DFT results

Q: What does MACE-MPA-0+D3(BJ) (machine-learned potential) give for spinel CdAl2S4 [Fd-3m]?
A: The E_form is -1.08 eV/atom.

Q: What does CHGNet 0.3.0 (machine-learned potential) give for MnCoNi2 [Pmmm] (-3% uniaxial strain along [001])?
A: The strain energy is 5.379 meV/atom and the σ (uniaxial, tension positive) is -5.830 GPa.